First-principles data

At the r2SCAN+rVV10 level, Bi_3 cluster on the clean MgO(100) surface (most stable 3D or vertical isomer) (remark: the heaped form may be barely stable, or a saddle) shows a shortest Bi-Bi internuclear distance in the cluster of 2.89 angstrom, a minimum distance to surface O atoms of 3.23 angstrom, a sum of the Bader charges of the cluster atoms of -0.03 e, a net spin magnetization of the cluster by Hirshfeld partitioning of 0.9 Bohr magnetons and an adhesion energy relative to the free cluster frozen in its supported geometry (positive = bound) of 0.63 eV. At the r2SCAN+rVV10 level, Bi_4 cluster on the clean InP(110) surface (lowest-energy structure lying parallel to the surface) shows a shortest Bi-Bi internuclear distance in the cluster of 3.05 angstrom, a minimum distance to surface P atoms of 2.63 angstrom, a sum of the Bader charges of the cluster atoms of 0.41 e, a net spin magnetization of the cluster by Hirshfeld partitioning of 0.0 Bohr magnetons and an adhesion energy relative to the free cluster frozen in its supported geometry (positive = bound) of 5.55 eV. At the r2SCAN+rVV10 level, Bi_6 cluster on β-Si₃N₄(10-10) with 4.5 NH₂ and 4.5 NH groups per nm² (most stable 3D or vertical isomer) shows a shortest Bi-Bi internuclear distance in the cluster of 3.00 angstrom, a minimum distance to surface H atoms of 3.04 angstrom, a sum of the Bader charges of the cluster atoms of 0.08 e, a net spin magnetization of the cluster by Hirshfeld partitioning of 0.0 Bohr magnetons and an adhesion energy relative to the free cluster frozen in its supported geometry (positive = bound) of 1.04 eV. At the PBEsol level, adsorbed Bi cluster of size n = 5 on Rh(111) (most stable 3D or vertical isomer) shows a shortest Bi-Bi internuclear distance in the cluster of 3.14 angstrom, a minimum distance to surface Rh atoms of 2.62 angstrom, a sum of the Bader charges of the cluster atoms of 1.45 e, a net spin magnetization of the cluster by Hirshfeld partitioning of 0.0 Bohr magnetons and an adhesion energy relative to the free cluster frozen in its supported geometry (positive = bound) of 10.64 eV.